Within MACE-MPA-0 (machine-learned potential), WC-type NbN in #187 (-2.4% equibiaxial strain in (0001), other strain components zero) is found to have a lowest optical phonon at the zone centre (negative if imaginary) of 556.8 cm⁻¹.

Within PBE+D3(BJ), SnTiS2Se2 in P3m1 (on the lattice of SnNbS2Se2) is found to have a density of states within about 0.2 eV of the Fermi level of 0.480 states/eV per atom.